* Ga5ScN6 [Pmm2], on the lattice of Ga5AlN6: DSH calculated minimum direct band gap 3.980 eV
* SnTi$_{2}$Cd$_{2}$O$_{8}$ [C2/m, no. 12]: DFT-HSE06 calculated minimum direct band gap 4.512 eV